| Crystal | Symmetry | Theory | Remark | Effective mass of electrons [m₀] |
|---|---|---|---|---|
| Pb2CdSe2Te | P-3m1 | r2SCAN-L | doubtful | 0.24 |